DFT results

At the r2SCAN meta-GGA level, AgZn$_5$C$_3$ [P$\bar{1}$] shows a D$_{calc}$ of 6.46 g/cm^3, a formation energy ΔE$_{cp}$ relative to the most competing phases of 32 meV atom⁻¹, a cohesive energy E$_c$ of 3.66 eV/atom and a Fermi-level density of states of 0.13 per eV per atom. According to r2SCAN meta-GGA, YPtAs [P6$_3$/mmc] has a D$_{calc}$ of 9.78 g/cm^3, a formation energy ΔE$_{cp}$ relative to the most competing phases of 18 meV atom⁻¹, a cohesive energy E$_c$ of 5.59 eV/atom and a Fermi-level density of states of 0.31 per eV per atom.